DFT results

Formula & Symmetry & Case & Theory & Remark & Em in the (001) plane [eV] & Migration barrier in all three dimensions [eV] & Dissolution energy of Li at the rate-limiting saddle point (reference: bulk lithium) [eV] \\
\hline
Ta2N (ditantalum nitride) & P-31m, no. 162 & Li interstitial migration & r²SCAN & not checked against measurements & 1.65 & 1.72 & 5.82 \\